Calculated properties

When monoclinic Ag8ZnAl4 (C2/m) is calculated with r2SCAN, the Ag 4d partial density of states at the Fermi level per eV per Ag atom is 0.050, the Zn 3d partial density of states at the Fermi level per eV per Zn atom is 0.009 and the Al 3p partial density of states at the Fermi level per eV per Al atom is 0.42.
When rhombohedral CaNiTi(PO4)3 (R3c) is calculated with r2SCAN+U, the Ca 3d partial density of states at the Fermi level per eV per Ca atom is 0.003, the Ni 3d partial density of states at the Fermi level per eV per Ni atom is 0.27, the Ti 3d partial density of states at the Fermi level per eV per Ti atom is 0.003, the P 3p partial density of states at the Fermi level per eV per P atom is 0.003 and the O 2p partial density of states at the Fermi level per eV per O atom is 0.088.
We ran r2SCAN on Sc2MgTiC (P4/mmm) and found that its Sc 3d partial density of states at the Fermi level per eV per Sc atom is 0.68, its Ti 3d partial density of states at the Fermi level per eV per Ti atom is 1.06 and its C 2p partial density of states at the Fermi level per eV per C atom is 0.070.
When orthorhombic NbAlB (Cmcm) is calculated with r2SCAN, the Nb 4d partial density of states at the Fermi level per eV per Nb atom is 0.85, the Al 3p partial density of states at the Fermi level per eV per Al atom is 0.16 and the B 2p partial density of states at the Fermi level per eV per B atom is 0.072.
We ran r2SCAN on tetragonal VPd6Zn (P4/mmm) and found that its V 3d partial density of states at the Fermi level per eV per V atom is 0.74, its Pd 4d partial density of states at the Fermi level per eV per Pd atom is 0.59 and its Zn 3d partial density of states at the Fermi level per eV per Zn atom is 0.005.
When orthorhombic Sr3In9Sn2 (Immm) is calculated with r2SCAN, the Sr 4d partial density of states at the Fermi level per eV per Sr atom is 0.35, the In 5s partial density of states at the Fermi level per eV per In atom is 0.085, the In 5p partial density of states at the Fermi level per eV per In atom is 0.29, the Sn 5s partial density of states at the Fermi level per eV per Sn atom is 0.071 and the Sn 5p partial density of states at the Fermi level per eV per Sn atom is 0.36.
When monoclinic Sc3Ni4Al2 (C2/m) is calculated with r2SCAN, the Sc 3d partial density of states at the Fermi level per eV per Sc atom is 0.66, the Ni 3d partial density of states at the Fermi level per eV per Ni atom is 0.40 and the Al 3p partial density of states at the Fermi level per eV per Al atom is 0.47.
We ran r2SCAN on YIrGa4 (Pmma) and found that its Y 4d partial density of states at the Fermi level per eV per Y atom is 0.57, its Ir 5d partial density of states at the Fermi level per eV per Ir atom is 0.23, its Ga 4s partial density of states at the Fermi level per eV per Ga atom is 0.059 and its Ga 4p partial density of states at the Fermi level per eV per Ga atom is 0.15.
When orthorhombic ScZrCu6 (Pmm2) is calculated with r2SCAN, the Sc 3d partial density of states at the Fermi level per eV per Sc atom is 0.71, the Zr 4d partial density of states at the Fermi level per eV per Zr atom is 1.19 and the Cu 3d partial density of states at the Fermi level per eV per Cu atom is 0.096.
We ran r2SCAN on cubic La12Fe6Sn (Im-3) and found that its La 5d partial density of states at the Fermi level per eV per La atom is 0.86, its La 4f partial density of states at the Fermi level per eV per La atom is 0.093, its Fe 3d partial density of states at the Fermi level per eV per Fe atom is 0.63, its Sn 5s partial density of states at the Fermi level per eV per Sn atom is 0.042 and its Sn 5p partial density of states at the Fermi level per eV per Sn atom is 0.24.
When MgZr4InN2 (P-6m2) is calculated with r2SCAN, the Zr 4d partial density of states at the Fermi level per eV per Zr atom is 0.84, the In 5s partial density of states at the Fermi level per eV per In atom is 0.028, the In 5p partial density of states at the Fermi level per eV per In atom is 0.17 and the N 2p partial density of states at the Fermi level per eV per N atom is 0.062.
When tetragonal BaIrSn5 (P4/mmm) is calculated with r2SCAN, the Ba 5d partial density of states at the Fermi level per eV per Ba atom is 0.12, the Ir 5d partial density of states at the Fermi level per eV per Ir atom is 0.32, the Sn 5s partial density of states at the Fermi level per eV per Sn atom is 0.050 and the Sn 5p partial density of states at the Fermi level per eV per Sn atom is 0.24.
When YbNi3Ga2 (P6/mmm) is calculated with r2SCAN, the Yb 5d partial density of states at the Fermi level per eV per Yb atom is 0.19, the Yb 4f partial density of states at the Fermi level per eV per Yb atom is 3.52, the Ni 3d partial density of states at the Fermi level per eV per Ni atom is 0.30, the Ga 4s partial density of states at the Fermi level per eV per Ga atom is 0.024 and the Ga 4p partial density of states at the Fermi level per eV per Ga atom is 0.25.
When hexagonal Y3PtZn3Ge2 (P-62m) is calculated with r2SCAN, the Y 4d partial density of states at the Fermi level per eV per Y atom is 0.60, the Pt 5d partial density of states at the Fermi level per eV per Pt atom is 0.13, the Zn 3d partial density of states at the Fermi level per eV per Zn atom is 0.010, the Ge 4s partial density of states at the Fermi level per eV per Ge atom is 0.005 and the Ge 4p partial density of states at the Fermi level per eV per Ge atom is 0.19.
We ran r2SCAN on orthorhombic Sr2Rh5As4 (Fmmm) and found that its Sr 4d partial density of states at the Fermi level per eV per Sr atom is 0.25, its Rh 4d partial density of states at the Fermi level per eV per Rh atom is 0.54, its As 4s partial density of states at the Fermi level per eV per As atom is 0.024 and its As 4p partial density of states at the Fermi level per eV per As atom is 0.38.
We ran r2SCAN on tetragonal CaRhAlSi2 (I-4m2) and found that its Ca 3d partial density of states at the Fermi level per eV per Ca atom is 0.22, its Rh 4d partial density of states at the Fermi level per eV per Rh atom is 0.40, its Al 3p partial density of states at the Fermi level per eV per Al atom is 0.091 and its Si 3p partial density of states at the Fermi level per eV per Si atom is 0.20.
When rhombohedral LaPt2In (R-3m) is calculated with r2SCAN, the La 5d partial density of states at the Fermi level per eV per La atom is 0.58, the La 4f partial density of states at the Fermi level per eV per La atom is 0.083, the Pt 5d partial density of states at the Fermi level per eV per Pt atom is 0.18, the In 5s partial density of states at the Fermi level per eV per In atom is 0.044 and the In 5p partial density of states at the Fermi level per eV per In atom is 0.56.
When monoclinic Sc2Ni6Si (C2/m) is calculated with r2SCAN, the Sc 3d partial density of states at the Fermi level per eV per Sc atom is 0.31, the Ni 3d partial density of states at the Fermi level per eV per Ni atom is 0.42 and the Si 3p partial density of states at the Fermi level per eV per Si atom is 0.28.
We ran r2SCAN on rhombohedral Mn4Co11Ga5 (R-3m) and found that its Mn 3d partial density of states at the Fermi level per eV per Mn atom is 0.38, its Co 3d partial density of states at the Fermi level per eV per Co atom is 0.51, its Ga 4s partial density of states at the Fermi level per eV per Ga atom is 0.021 and its Ga 4p partial density of states at the Fermi level per eV per Ga atom is 0.17.
We ran r2SCAN on monoclinic La2Cr2Si2N (C2/m) and found that its La 5d partial density of states at the Fermi level per eV per La atom is 0.15, its La 4f partial density of states at the Fermi level per eV per La atom is 0.031, its Cr 3d partial density of states at the Fermi level per eV per Cr atom is 0.32, its Si 3p partial density of states at the Fermi level per eV per Si atom is 0.13 and its N 2p partial density of states at the Fermi level per eV per N atom is 0.059.
We ran r2SCAN on monoclinic SrMgAu11 (C2/m) and found that its Sr 4d partial density of states at the Fermi level per eV per Sr atom is 0.28 and its Au 5d partial density of states at the Fermi level per eV per Au atom is 0.064.
We ran r2SCAN on MgCr2B6 (Immm) and found that its Cr 3d partial density of states at the Fermi level per eV per Cr atom is 1.12 and its B 2p partial density of states at the Fermi level per eV per B atom is 0.15.
We ran r2SCAN on AgPdTe2 (Pmma) and found that its Ag 4d partial density of states at the Fermi level per eV per Ag atom is 0.095, its Pd 4d partial density of states at the Fermi level per eV per Pd atom is 0.39, its Te 5s partial density of states at the Fermi level per eV per Te atom is 0.025 and its Te 5p partial density of states at the Fermi level per eV per Te atom is 0.63.
We ran r2SCAN on hexagonal Ti4AuC2P (P-6m2) and found that its Ti 3d partial density of states at the Fermi level per eV per Ti atom is 0.96, its Au 5d partial density of states at the Fermi level per eV per Au atom is 0.14, its C 2p partial density of states at the Fermi level per eV per C atom is 0.092 and its P 3p partial density of states at the Fermi level per eV per P atom is 0.23.
When tetragonal SrSn2Bi (P4/mmm) is calculated with r2SCAN+rVV10, the Sr 4d partial density of states at the Fermi level per eV per Sr atom is 0.37, the Sn 5s partial density of states at the Fermi level per eV per Sn atom is 0.070, the Sn 5p partial density of states at the Fermi level per eV per Sn atom is 0.72, the Bi 6s partial density of states at the Fermi level per eV per Bi atom is 0.072 and the Bi 6p partial density of states at the Fermi level per eV per Bi atom is 0.41.
We ran r2SCAN on monoclinic La2Ir3Al9 (C2/c) and found that its La 5d partial density of states at the Fermi level per eV per La atom is 0.64, its La 4f partial density of states at the Fermi level per eV per La atom is 0.070, its Ir 5d partial density of states at the Fermi level per eV per Ir atom is 0.30 and its Al 3p partial density of states at the Fermi level per eV per Al atom is 0.24.
When tetragonal LaAgZnAl2 (I-4m2) is calculated with r2SCAN, the La 5d partial density of states at the Fermi level per eV per La atom is 0.74, the La 4f partial density of states at the Fermi level per eV per La atom is 0.074, the Ag 4d partial density of states at the Fermi level per eV per Ag atom is 0.057, the Zn 3d partial density of states at the Fermi level per eV per Zn atom is 0.011 and the Al 3p partial density of states at the Fermi level per eV per Al atom is 0.35.
We ran r2SCAN on Mg2Rh5GaP2 (P4/mbm) and found that its Rh 4d partial density of states at the Fermi level per eV per Rh atom is 0.33, its Ga 4s partial density of states at the Fermi level per eV per Ga atom is 0.029, its Ga 4p partial density of states at the Fermi level per eV per Ga atom is 0.25 and its P 3p partial density of states at the Fermi level per eV per P atom is 0.20.
When orthorhombic Y3Co3Cu (Cmcm) is calculated with r2SCAN, the Y 4d partial density of states at the Fermi level per eV per Y atom is 0.30, the Co 3d partial density of states at the Fermi level per eV per Co atom is 0.28 and the Cu 3d partial density of states at the Fermi level per eV per Cu atom is 0.056.
We ran r2SCAN on Y8PtSe3S4 (R-3m) and found that its Y 4d partial density of states at the Fermi level per eV per Y atom is 0.59, its Pt 5d partial density of states at the Fermi level per eV per Pt atom is 0.059, its Se 4p partial density of states at the Fermi level per eV per Se atom is 0.060 and its S 3p partial density of states at the Fermi level per eV per S atom is 0.052.
We ran r2SCAN on orthorhombic LaNi2Zn5 (Immm) and found that its La 5d partial density of states at the Fermi level per eV per La atom is 0.91, its La 4f partial density of states at the Fermi level per eV per La atom is 0.11, its Ni 3d partial density of states at the Fermi level per eV per Ni atom is 0.50 and its Zn 3d partial density of states at the Fermi level per eV per Zn atom is 0.009.
We ran r2SCAN on tetragonal La2ZnSn (P4/mmm) and found that its La 5d partial density of states at the Fermi level per eV per La atom is 0.83, its La 4f partial density of states at the Fermi level per eV per La atom is 0.087, its Zn 3d partial density of states at the Fermi level per eV per Zn atom is 0.005, its Sn 5s partial density of states at the Fermi level per eV per Sn atom is 0.011 and its Sn 5p partial density of states at the Fermi level per eV per Sn atom is 0.18.